Calculated properties

MoSi4Ti (C2/m)
functional: PET-OMAD-S (machine-learned potential)
formation energy per atom: -0.6 eV atom⁻¹